Q: What does r²SCAN give for Ti₃Co₃Ga (space group Cmcm)?
A: The coherence length ξ of the defect-free superconductor calculated with the r2SCAN functional is 344 nm, the clean-limit London penetration depth is 78 nm, the λep⟨(ħω)²⟩ with the r²SCAN functional is 205 meV² and the logarithmic average phonon frequency ω_log in r2SCAN is 16.9 meV.